Relaxed structures from a DFT study of these cases, among others:
- a parallel bilayer of GaSe-type AlSe on SnS2 in AbC AbbA stacking; sites lettered from the bottom, anions in capitals, strained to a common lattice
- a parallel bilayer of GaSe-type AlSe on SnS2 in AbC BccB stacking; sites lettered from the bottom, anions in capitals, strained to a common lattice
- a parallel bilayer of GaSe-type AlSe on SnS2 midway between AbC AbbA and AbC BccB stacking; sites lettered from the bottom, anions in capitals, strained to a common lattice
- a parallel bilayer of GaSe-type AlSe on SnS2 in AbC CaaC stacking; sites lettered from the bottom, anions in capitals, strained to a common lattice
- a parallel bilayer of GaSe-type AlSe on SnS2 sliding from AbC AbbA to AbC BccB stacking; sites lettered from the bottom, anions in capitals, strained to a common lattice
- a parallel bilayer of GaSe-type AlSe on SnS2 with its upper layer shifted 1/6 of the cell's long diagonal from AbC CaaC stacking; sites lettered from the bottom, anions in capitals, strained to a common lattice
- a parallel bilayer of GaSe-type AlSe on SnS2 with its upper layer shifted 5/12 of the cell's long diagonal from AbC CaaC stacking; sites lettered from the bottom, anions in capitals, strained to a common lattice
- a parallel bilayer of GaSe-type AlSe on SnS2 with its upper layer shifted 7/12 of the cell's long diagonal from AbC CaaC stacking; sites lettered from the bottom, anions in capitals, strained to a common lattice

They can include metastable forms, forms that only their symmetry keeps from distorting, and reference structures, such as a clean host or a free molecule. Many lattices were held, and may come from another functional.

A free-standing sheet (2 Al, 2 S, 2 Se and 1 Sn atoms), relaxed in r2SCAN+rVV10:
7
Lattice="3.2031 -1.8493 0 3.2031 1.8493 0 0 0 26" pbc="T T F"
S 0 0 7.141
Sn 2.135 0 8.593
S 4.271 0 10.047
Se 4.271 0 13.917
Al 0 0 15.083
Al 0 0 17.661
Se 4.271 0 18.827

A free-standing sheet (2 Al, 2 S, 2 Se and 1 Sn atoms), relaxed in r2SCAN+rVV10 with the layers' lateral shift held:
7
Lattice="3.2031 -1.8493 0 3.2031 1.8493 0 0 0 26" pbc="T T F"
S 0.006 0 7.289
Sn 2.138 0 8.742
S 4.262 0 10.196
Se 5.353 0 13.785
Al 1.078 0 14.952
Al 1.056 0 17.53
Se 5.326 0 18.696

A free-standing sheet (2 Al, 2 S, 2 Se and 1 Sn atoms), relaxed in r2SCAN+rVV10:
7
Lattice="3.2031 -1.8493 0 3.2031 1.8493 0 0 0 26" pbc="T T F"
S 0 0 7.475
Sn 2.135 0 8.927
S 4.271 0 10.381
Se 0 0 13.58
Al 2.135 0 14.746
Al 2.135 0 17.324
Se 0 0 18.49

A free-standing sheet (2 Al, 2 S, 2 Se and 1 Sn atoms), relaxed in r2SCAN+rVV10 with the layers' lateral shift held:
7
Lattice="3.2031 -1.8493 0 3.2031 1.8493 0 0 0 26" pbc="T T F"
S 6.403 0 7.445
Sn 2.133 0 8.897
S 4.277 0 10.351
Se 0.529 0 13.621
Al 2.666 0 14.786
Al 2.673 0 17.365
Se 0.538 0 18.531

A free-standing sheet (2 Al, 2 S, 2 Se and 1 Sn atoms), relaxed in r2SCAN+rVV10 with the layers' lateral shift held:
7
Lattice="3.2031 -1.8493 0 3.2031 1.8493 0 0 0 26" pbc="T T F"
S 6.404 0 7.417
Sn 2.134 0 8.87
S 4.274 0 10.324
Se 1.07 0 13.647
Al 3.206 0 14.812
Al 3.201 0 17.391
Se 1.066 0 18.557

A free-standing sheet (2 Al, 2 S, 2 Se and 1 Sn atoms), relaxed in r2SCAN+rVV10 with the layers' lateral shift held:
7
Lattice="3.2031 -1.8493 0 3.2031 1.8493 0 0 0 26" pbc="T T F"
S 0 0 7.438
Sn 2.136 0 8.89
S 4.27 0 10.344
Se 1.609 0 13.626
Al 3.743 0 14.791
Al 3.73 0 17.37
Se 1.594 0 18.536

A free-standing sheet (2 Al, 2 S, 2 Se and 1 Sn atoms), relaxed in r2SCAN+rVV10:
7
Lattice="3.2031 -1.8493 0 3.2031 1.8493 0 0 0 26" pbc="T T F"
S 0 0 7.465
Sn 2.135 0 8.916
S 4.271 0 10.37
Se 2.135 0 13.589
Al 4.271 0 14.754
Al 4.271 0 17.332
Se 2.135 0 18.498

A free-standing sheet (2 Al, 2 S, 2 Se and 1 Sn atoms), relaxed in r2SCAN+rVV10 with the layers' lateral shift held:
7
Lattice="3.2031 -1.8493 0 3.2031 1.8493 0 0 0 26" pbc="T T F"
S 6.402 0 7.289
Sn 2.133 0 8.742
S 4.278 0 10.196
Se 3.187 0 13.786
Al 5.326 0 14.952
Al 5.352 0 17.53
Se 3.217 0 18.696

A free-standing sheet (2 Al, 2 S, 2 Se and 1 Sn atoms), relaxed in rev-vdW-DF2:
7
Lattice="3.2184 -1.8581 0 3.2184 1.8581 0 0 0 26" pbc="T T F"
S 0 0 7.157
Sn 2.146 0 8.63
S 4.291 0 10.106
Se 4.291 0 13.868
Al 0 0 15.057
Al 0 0 17.637
Se 4.291 0 18.826

A free-standing sheet (2 Al, 2 S, 2 Se and 1 Sn atoms), relaxed in rev-vdW-DF2 with the layers' lateral shift held:
7
Lattice="3.2184 -1.8581 0 3.2184 1.8581 0 0 0 26" pbc="T T F"
S 0.007 0 7.303
Sn 2.149 0 8.776
S 4.28 0 10.253
Se 5.382 0 13.738
Al 1.086 0 14.927
Al 1.058 0 17.507
Se 5.348 0 18.696

A free-standing sheet (2 Al, 2 S, 2 Se and 1 Sn atoms), relaxed in rev-vdW-DF2:
7
Lattice="3.2184 -1.8581 0 3.2184 1.8581 0 0 0 26" pbc="T T F"
S 0 0 7.507
Sn 2.146 0 8.98
S 4.291 0 10.457
Se 0 0 13.518
Al 2.146 0 14.707
Al 2.146 0 17.287
Se 0 0 18.476

A free-standing sheet (2 Al, 2 S, 2 Se and 1 Sn atoms), relaxed in rev-vdW-DF2 with the layers' lateral shift held:
7
Lattice="3.2184 -1.8581 0 3.2184 1.8581 0 0 0 26" pbc="T T F"
S 6.431 0 7.473
Sn 2.143 0 8.945
S 4.3 0 10.422
Se 0.529 0 13.562
Al 2.678 0 14.751
Al 2.688 0 17.331
Se 0.542 0 18.52

A free-standing sheet (2 Al, 2 S, 2 Se and 1 Sn atoms), relaxed in rev-vdW-DF2 with the layers' lateral shift held:
7
Lattice="3.2184 -1.8581 0 3.2184 1.8581 0 0 0 26" pbc="T T F"
S 6.433 0 7.435
Sn 2.144 0 8.908
S 4.296 0 10.385
Se 1.075 0 13.596
Al 3.221 0 14.785
Al 3.216 0 17.365
Se 1.071 0 18.554

A free-standing sheet (2 Al, 2 S, 2 Se and 1 Sn atoms), relaxed in rev-vdW-DF2 with the layers' lateral shift held:
7
Lattice="3.2184 -1.8581 0 3.2184 1.8581 0 0 0 26" pbc="T T F"
S 0 0 7.453
Sn 2.146 0 8.925
S 4.291 0 10.401
Se 1.619 0 13.577
Al 3.763 0 14.766
Al 3.746 0 17.346
Se 1.6 0 18.535

A free-standing sheet (2 Al, 2 S, 2 Se and 1 Sn atoms), relaxed in rev-vdW-DF2:
7
Lattice="3.2184 -1.8581 0 3.2184 1.8581 0 0 0 26" pbc="T T F"
S 0 0 7.482
Sn 2.146 0 8.953
S 4.291 0 10.43
Se 2.146 0 13.539
Al 4.291 0 14.726
Al 4.291 0 17.307
Se 2.146 0 18.496

A free-standing sheet (2 Al, 2 S, 2 Se and 1 Sn atoms), relaxed in rev-vdW-DF2 with the layers' lateral shift held:
7
Lattice="3.2184 -1.8581 0 3.2184 1.8581 0 0 0 26" pbc="T T F"
S 6.432 0 7.3
Sn 2.143 0 8.773
S 4.299 0 10.249
Se 3.199 0 13.741
Al 5.349 0 14.93
Al 5.381 0 17.51
Se 3.236 0 18.699

A free-standing sheet (2 Al, 2 S, 2 Se and 1 Sn atoms), relaxed in optB86b-vdW:
7
Lattice="3.2131 -1.8551 0 3.2131 1.8551 0 0 0 26" pbc="T T F"
S 0 0 7.155
Sn 2.142 0 8.628
S 4.284 0 10.104
Se 4.284 0 13.863
Al 0 0 15.057
Al 0 0 17.636
Se 4.284 0 18.829

A free-standing sheet (2 Al, 2 S, 2 Se and 1 Sn atoms), relaxed in optB86b-vdW with the layers' lateral shift held:
7
Lattice="3.2131 -1.8551 0 3.2131 1.8551 0 0 0 26" pbc="T T F"
S 0.007 0 7.3
Sn 2.146 0 8.773
S 4.273 0 10.25
Se 5.374 0 13.735
Al 1.085 0 14.928
Al 1.055 0 17.508
Se 5.339 0 18.7

A free-standing sheet (2 Al, 2 S, 2 Se and 1 Sn atoms), relaxed in optB86b-vdW:
7
Lattice="3.2131 -1.8551 0 3.2131 1.8551 0 0 0 26" pbc="T T F"
S 0 0 7.497
Sn 2.142 0 8.971
S 4.284 0 10.448
Se 0 0 13.52
Al 2.142 0 14.712
Al 2.142 0 17.293
Se 0 0 18.485

A free-standing sheet (2 Al, 2 S, 2 Se and 1 Sn atoms), relaxed in optB86b-vdW with the layers' lateral shift held:
7
Lattice="3.2131 -1.8551 0 3.2131 1.8551 0 0 0 26" pbc="T T F"
S 6.421 0 7.461
Sn 2.139 0 8.934
S 4.292 0 10.411
Se 0.529 0 13.565
Al 2.673 0 14.757
Al 2.683 0 17.337
Se 0.541 0 18.53

A free-standing sheet (2 Al, 2 S, 2 Se and 1 Sn atoms), relaxed in optB86b-vdW with the layers' lateral shift held:
7
Lattice="3.2131 -1.8551 0 3.2131 1.8551 0 0 0 26" pbc="T T F"
S 6.423 0 7.428
Sn 2.141 0 8.901
S 4.289 0 10.378
Se 1.073 0 13.596
Al 3.216 0 14.788
Al 3.211 0 17.368
Se 1.069 0 18.561

A free-standing sheet (2 Al, 2 S, 2 Se and 1 Sn atoms), relaxed in optB86b-vdW with the layers' lateral shift held:
7
Lattice="3.2131 -1.8551 0 3.2131 1.8551 0 0 0 26" pbc="T T F"
S 0 0 7.446
Sn 2.142 0 8.918
S 4.284 0 10.395
Se 1.616 0 13.577
Al 3.757 0 14.769
Al 3.74 0 17.349
Se 1.598 0 18.542

A free-standing sheet (2 Al, 2 S, 2 Se and 1 Sn atoms), relaxed in optB86b-vdW:
7
Lattice="3.2131 -1.8551 0 3.2131 1.8551 0 0 0 26" pbc="T T F"
S 0 0 7.47
Sn 2.142 0 8.942
S 4.284 0 10.418
Se 2.142 0 13.542
Al 4.284 0 14.734
Al 4.284 0 17.314
Se 2.142 0 18.506

A free-standing sheet (2 Al, 2 S, 2 Se and 1 Sn atoms), relaxed in optB86b-vdW with the layers' lateral shift held:
7
Lattice="3.2131 -1.8551 0 3.2131 1.8551 0 0 0 26" pbc="T T F"
S 6.421 0 7.296
Sn 2.139 0 8.77
S 4.292 0 10.246
Se 3.193 0 13.737
Al 5.34 0 14.93
Al 5.373 0 17.51
Se 3.231 0 18.703

A free-standing sheet (2 Al, 2 S, 2 Se and 1 Sn atoms), relaxed in LDA:
7
Lattice="3.1675 -1.8287 0 3.1675 1.8287 0 0 0 26" pbc="T T F"
S 0 0 7.205
Sn 2.112 0 8.662
S 4.223 0 10.121
Se 4.223 0 13.849
Al 0 0 15.036
Al 0 0 17.598
Se 4.223 0 18.783

A free-standing sheet (2 Al, 2 S, 2 Se and 1 Sn atoms), relaxed in LDA with the layers' lateral shift held:
7
Lattice="3.1675 -1.8287 0 3.1675 1.8287 0 0 0 26" pbc="T T F"
S 0.006 0 7.365
Sn 2.114 0 8.821
S 4.215 0 10.282
Se 5.294 0 13.709
Al 1.067 0 14.896
Al 1.043 0 17.458
Se 5.266 0 18.643

A free-standing sheet (2 Al, 2 S, 2 Se and 1 Sn atoms), relaxed in LDA:
7
Lattice="3.1675 -1.8287 0 3.1675 1.8287 0 0 0 26" pbc="T T F"
S 0 0 7.606
Sn 2.112 0 9.063
S 4.223 0 10.525
Se 0 0 13.462
Al 2.112 0 14.649
Al 2.112 0 17.213
Se 0 0 18.398

A free-standing sheet (2 Al, 2 S, 2 Se and 1 Sn atoms), relaxed in LDA with the layers' lateral shift held:
7
Lattice="3.1675 -1.8287 0 3.1675 1.8287 0 0 0 26" pbc="T T F"
S 6.329 0 7.564
Sn 2.109 0 9.021
S 4.232 0 10.483
Se 0.521 0 13.511
Al 2.635 0 14.698
Al 2.645 0 17.261
Se 0.533 0 18.446

A free-standing sheet (2 Al, 2 S, 2 Se and 1 Sn atoms), relaxed in LDA with the layers' lateral shift held:
7
Lattice="3.1675 -1.8287 0 3.1675 1.8287 0 0 0 26" pbc="T T F"
S 6.331 0 7.523
Sn 2.11 0 8.979
S 4.229 0 10.441
Se 1.06 0 13.548
Al 3.172 0 14.735
Al 3.163 0 17.298
Se 1.052 0 18.483

A free-standing sheet (2 Al, 2 S, 2 Se and 1 Sn atoms), relaxed in LDA with the layers' lateral shift held:
7
Lattice="3.1675 -1.8287 0 3.1675 1.8287 0 0 0 26" pbc="T T F"
S 0 0 7.549
Sn 2.112 0 9.004
S 4.223 0 10.466
Se 1.595 0 13.524
Al 3.705 0 14.71
Al 3.685 0 17.273
Se 1.573 0 18.458

A free-standing sheet (2 Al, 2 S, 2 Se and 1 Sn atoms), relaxed in LDA:
7
Lattice="3.1675 -1.8287 0 3.1675 1.8287 0 0 0 26" pbc="T T F"
S 0 0 7.58
Sn 2.112 0 9.035
S 4.223 0 10.497
Se 2.112 0 13.484
Al 4.223 0 14.67
Al 4.223 0 17.233
Se 2.112 0 18.418

A free-standing sheet (2 Al, 2 S, 2 Se and 1 Sn atoms), relaxed in LDA with the layers' lateral shift held:
7
Lattice="3.1675 -1.8287 0 3.1675 1.8287 0 0 0 26" pbc="T T F"
S 6.331 0 7.365
Sn 2.109 0 8.822
S 4.229 0 10.282
Se 3.151 0 13.709
Al 5.266 0 14.896
Al 5.293 0 17.458
Se 3.182 0 18.643

A free-standing sheet (2 Al, 2 S, 2 Se and 1 Sn atoms), relaxed in r2SCAN+rVV10 with the layers' lateral shift held:
7
Lattice="3.2031 -1.8493 0 3.2031 1.8493 0 0 0 26" pbc="T T F"
S 3.202 1.844 7.367
Sn 2.135 -0.003 8.819
S 4.273 0.008 10.274
Se 1.069 0.445 13.707
Al 3.205 0.45 14.873
Al 3.201 0.477 17.451
Se 1.066 0.478 18.617
